| Formula | Space group | Case | Functional | Result |
|---|---|---|---|---|
| ordered Zn1.5Cd0.5SnO4 | #6 | -1.2% uniaxial strain along [001] | PBEsol | cell volume per atom 12 A^3/atom |
| Zn3SSeTe | #156 | +1.5% biaxial strain in the (0001) plane | GLLB-SC | theoretical smallest direct gap 0.905 eV |